First-principles data

MgPb2SSe2 in Imm2, (100) surface plane, film 6.1 angstroms in thickness by DFT (LDA) (remark: doubtful: it includes the strain energy of another functional's geometry) -> surface energy γ 0.85 J/m^2
MnF2 in Pbcn, neutral H interstitial, 24-atom cell by DSH -> computed maximum gap around the Fermi energy 6.483 eV, computed occupied-unoccupied gap 6.483 eV, cell spin magnetic moment 1 μB, maximum site-projected spin moment 4.716 μB [measured: undoped MnF2 (phase not stated): band gap 9.9 eV (polymorph uncertain)]
Sc2SnN in P6_3/mmc, (11-20) surface plane, film 8.2 angstroms in thickness by MS-B86bl (remark: doubtful: it includes the strain energy of another functional's geometry) -> surface energy γ 1.46 J/m^2
Pd7Ag6 in R-3m, neutral Ag vacancy (16-fold site), 52-atom cell by DFT (r2SCAN) -> density of states N(E) averaged over approximately E_F ± 0.4 eV 0.574 states/eV per atom
CeCuAl in P-62m, (10-10) surface plane, film 5.9 angstroms in thickness by DFT-PBEsol -> ⟨d_NN⟩ 2.652 Å, distance between the top and bottom atomic planes of the slab 4.853 Å, shortest interatomic distance 2.561 Å
Ba4Na4Se3SF4 in I4mm by PET-MAD-S 1.6 (machine-learned potential) -> V/N 23.9 A^3/atom
n = 2 Ruddlesden–Popper Sr3Ti2O7, Mo at the Sr position (12-fold site), 16.7% Mo doping by DFT-PBEsol (remark: doubtful: two programs disagree under PBEsol) -> maximum site-projected spin moment 1.119 μB
La5In3O in Fmmm, Ge at the In position (9-fold site), 1 in every 12 substituted by hybrid DFT (HSE06) -> substitution energy -0.62 eV